We ran r²SCAN on Ag3Pt4Ir (space group P3m1, trigonal) ((0001) plane strained biaxially by +1%) and found that its density of states within about 0.2 eV of the Fermi level is 1.014 states/eV per atom and its spin polarisation near the Fermi level is -3.98 %.
We ran r²SCAN on YB (space group Cmcm, orthorhombic) and found that its density of states within about 0.2 eV of the Fermi level is 0.610 states/eV per atom and its mean Fermi velocity is 4.362 10⁵ m/s.
When Co6LaAs2 (space group P4/mmm, tetragonal) is calculated with BLYP, the density of states within about 0.2 eV of the Fermi level is 1.036 states/eV per atom, the spin polarisation near the Fermi level is -58.18 % and the largest spin moment on one atom is 2.010 μB.
When InSc2YC (space group P4/mmm, tetragonal) is calculated with WC, the density of states within about 0.2 eV of the Fermi level is 0.218 states/eV per atom.
When PdCo2Sn4 (space group C2/m) (+1.6% biaxial strain in the (100) plane, other dimensions held) is calculated with GGA-PBEsol, the density of states within about 0.2 eV of the Fermi level is 0.683 states/eV per atom, the energy relative to the unstrained cell is 7.922 meV/atom and the mean in-plane stress, positive in tension is 4.114 GPa.
We ran r²SCAN on RuRbS2 (space group C2/c, monoclinic) (P = 3 GPa) (remark: doubtful: the average over energy may be far from the value at the Fermi level itself, and can even change the other way) and found that its density of states within about 0.2 eV of the Fermi level is 0.600 states/eV per atom.
When VPd6In (space group P4/mmm) is calculated with rVV10, the density of states within about 0.2 eV of the Fermi level is 0.610 states/eV per atom, the spin polarisation near the Fermi level is 46.68 % and the largest spin moment on one atom is 0.730 μB.
We ran r2SCAN+SOC on Ti3SbO2 (space group P-3m1) (at 3 GPa) and found that its density of states within about 0.2 eV of the Fermi level is 0.785 states/eV per atom.
We ran HSEsol on LiO2 (space group Fm-3m, cubic) and found that its density of states within about 0.2 eV of the Fermi level is 0.528 states/eV per atom, its mean Fermi velocity is 8.081 10⁵ m/s and its energy relative to the Pnnm structure is 1491 meV/atom.
We ran HSE on Pd6Si (space group P4/mmm, tetragonal) (P = 6 GPa) and found that its density of states within about 0.2 eV of the Fermi level is 0.308 states/eV per atom.
We ran PBEsol+SOC on Al4CuNi2 (space group C2/m, monoclinic) and found that its density of states within about 0.2 eV of the Fermi level is 0.342 states/eV per atom.
We ran vdW-DF2 on Ni5Cu (space group P-6m2) (+1.5% biaxial strain in the (0001) plane) and found that its density of states within about 0.2 eV of the Fermi level is 1.754 states/eV per atom, its spin polarisation near the Fermi level is -77.72 % and its largest spin moment on one atom is 0.590 μB.
We ran r²SCAN on Ta9Cu (space group Cmmm) and found that its density of states within about 0.2 eV of the Fermi level is 1.195 states/eV per atom.
We ran r²SCAN on Ag7Ir (space group Fm-3m, cubic) (P = 12 GPa) and found that its density of states within about 0.2 eV of the Fermi level is 0.363 states/eV per atom.
We ran LDA on PbCs2Si (space group Cmcm, orthorhombic) and found that its density of states within about 0.2 eV of the Fermi level is 0.718 states/eV per atom.
When Ag2CaLi2As2 (space group R-3m, rhombohedral) (+1.5% uniaxial deformation along [0001]) is calculated with LAK, the density of states within about 0.2 eV of the Fermi level is 0.057 states/eV per atom.
We ran mTASK on Mn2C (space group I4/mcm, tetragonal) (using the Mn2B cell parameters) and found that its density of states within about 0.2 eV of the Fermi level is 0.376 states/eV per atom, its spin polarisation near the Fermi level is 23.62 % and its largest spin moment on one atom is 2.907 μB.
When PdY8 (space group P-62m, hexagonal) is calculated with PBEsol+SOC, the density of states within about 0.2 eV of the Fermi level is 1.276 states/eV per atom.
We ran GGA-PBEsol on Ta4Ru2CoCu (space group Amm2) and found that its density of states within about 0.2 eV of the Fermi level is 0.929 states/eV per atom and its largest spin moment on one atom is 0.014 μB.
We ran GGA-PBEsol on C11b AlCr2 (-2% uniaxial deformation along [100]) and found that its density of states within about 0.2 eV of the Fermi level is 0.859 states/eV per atom, its mean Fermi velocity is 2.738 10⁵ m/s, its energy relative to the unstrained cell is 4.688 meV/atom and its uniaxial stress, positive in tension is -6.297 GPa.
We ran MS2 on Ta3Os (space group Pm-3n) (-0.75% uniaxial strain along [110]) and found that its density of states within about 0.2 eV of the Fermi level is 0.581 states/eV per atom.
We ran r²SCAN on NiZr2GeSi (space group C2/m, monoclinic) (under biaxial strain of +2.4% in the (001) plane, other dimensions fixed) and found that its density of states within about 0.2 eV of the Fermi level is 0.539 states/eV per atom, its energy relative to the unstrained cell is 19.94 meV/atom and its mean in-plane stress, positive in tension is 7.703 GPa.
We ran LAK on Mg4PtCu3 (space group P4/mmm) and found that its density of states within about 0.2 eV of the Fermi level is 0.289 states/eV per atom.
When MoTi2Cd (space group P4/mmm, tetragonal) is calculated with vdW-DF-C09, the density of states within about 0.2 eV of the Fermi level is 0.911 states/eV per atom and the mean Fermi velocity is 3.068 10⁵ m/s.
When Pb2Si2CGe3 (space group Cmm2) is calculated with LDA, the density of states within about 0.2 eV of the Fermi level is 0.380 states/eV per atom.
We ran LDA on Ru3V (space group P63/mmc, hexagonal) (+1.8% shear, axes [0001] and [11-20]) and found that its density of states within about 0.2 eV of the Fermi level is 1.358 states/eV per atom.
We ran r²SCAN on Al3Ni3Ru2Si2 (space group Amm2, orthorhombic) ((001) plane strained biaxially by +1%) and found that its density of states within about 0.2 eV of the Fermi level is 0.296 states/eV per atom, its energy relative to the unstrained cell is 2.940 meV/atom and its mean in-plane stress, positive in tension is 3.909 GPa.
We ran GGA-PBEsol on TiRu2VN4 (space group P3m1, trigonal) (remark: doubtful: the average over energy may be far from the value at the Fermi level itself, and can even change the other way) and found that its density of states within about 0.2 eV of the Fermi level is 0.460 states/eV per atom.
When Cu4CoNb (space group F-43m, cubic) ((001) plane strained biaxially by -1.5%) is calculated with HSE (remark: doubtful: the average over energy may be far from the value at the Fermi level itself, and can even change the other way), the density of states within about 0.2 eV of the Fermi level is 0.161 states/eV per atom.
When ZnAg2BaSb (space group Imm2, orthorhombic) is calculated with rev-vdW-DF2, the density of states within about 0.2 eV of the Fermi level is 0.334 states/eV per atom.
We ran GGA-PBEsol on a 2D form of VCl3 and found that its density of states within about 0.2 eV of the Fermi level is 0.968 states/eV per atom, its spin polarisation near the Fermi level is 100 % and its largest spin moment on one atom is 1.667 μB.
When CuCoW2Nb4 (space group R-3m, rhombohedral) is calculated with GGA-PBEsol, the density of states within about 0.2 eV of the Fermi level is 0.805 states/eV per atom, the spin polarisation near the Fermi level is 19.59 % and the largest spin moment on one atom is 0.985 μB.